Calculations on a surface In atom (bonded to 3 P, and to F of the adsorbate; 0.4 Å below the adsorbate-free surface's top heavy atom; one of 2 alike) beside reacted SF6 (split into F3S (with no bond to the surface), 2 × F (on In) and F (on P)) on bare (110) face of InP (coverage 0.68 per nm²) with r2SCAN ΔSCF on r2SCAN+rVV10 geometries (remark: its lab check passed, but had no case like this; other products may be lower) yield an In 3d5/2 BE shift from the substrate signal of 0.20 eV, an initial-state contribution to the In 3d5/2 core-level shift relative to the substrate peak of -0.12 eV and a final-state contribution to the In 3d5/2 core-level shift relative to the substrate peak of 0.32 eV.